According to r²SCAN+rVV10, WOSe [P3m1] has a ΔHf of -1.1 eV/atom.
At the r2SCAN level, a Ni1 O3 Pb1(01-12) slab [R3c] shows an E_surf of 1.1 J m⁻².
According to r2SCAN, MgHf2Ta2C2 [Cm] has a net spin moment of 0.0 Bohr magnetons per atom.
At the r2SCAN level, CaZn3S4 [Pmn21] shows a ρ of 3.69 g/cm³, a decomposition energy (negative if stable) of 22 meV/atom and an energy of cohesion of 3.62 eV/atom.
According to HSE06, KMgIrH6 [P3m1] has a calculated energy band gap of 5.0 eV.
According to r2SCAN, Li1 Lu1 O6 Sc1 Ta1 [Pm] has a volume of 12 Å³ per atom.
At the r2SCAN level, a N2 Ti1 Zn1(10-14) slab [R-3m] shows an ionisation energy of 4.5 eV.
At the r2SCAN level, C1 Hf6 Zr2 [Pmn21] shows a net spin moment of 0.0 Bohr magnetons per atom.
At the r2SCAN level, Ag2 F4 Rb1 [P21/m] (remark: the magnetic order is undecided) shows a net spin moment of 0.1 Bohr magnetons per atom.
At the r²SCAN+U+rVV10 level, Cl6 Fe2 Ni1 [P-3m1] (remark: the magnetic order is undecided) shows a net spin moment of 0.0 Bohr magnetons per atom.
At the r²SCAN+rVV10 level, NaInSe2 [R-3m] shows a bulk modulus B of 46 GPa.
At the PBEsol+DMFT at 600 K with a fixed double counting, paramagnetic level, Ta2Co3Si [P63/mmc] (double counting: fixed, bands: pbesol, kelvin: 600) shows a paramagnetic DMFT band gap of 0.0 eV, a correlation-induced mass enhancement calculated with DMFT of 1.20, a DMFT Sommerfeld coefficient per mole of formula units of 17.5 mJ/(mol K²), a maximum single-axis long-lived local moment of the paramagnetic phase from DMFT of 0.14 μB and a max. local √⟨m_z²⟩ (DMFT) of 1.44 μB.
According to r2SCAN, B2 Ca1 O6 Te1 [P-1] has a calculated energy band gap of 3.4 eV.
At the r2SCAN level, C1 Cr1 Ta1 [Pmmn] shows a ρ of 11.00 g/cm³, a decomposition energy (negative if stable) of 125 meV/atom, an energy of cohesion of 6.69 eV/atom and a total density of states (TDOS) at EF of 0.33 per eV per atom.
According to r2SCAN, La1 Lu2 N3 [P4mm] (spin-restricted) has a volume of 15 Å³ per atom.
According to r²SCAN+U fit to orders, Mn1 O1 [P42/mnm] (transition: Néel) has a Curie–Weiss temperature ΘCW from exchange parameters fitted to magnetic orderings of -780 K. Experiment gives Mn1 O1 (fcc, Fm-3m) a Curie-Weiss temperature of -610 K.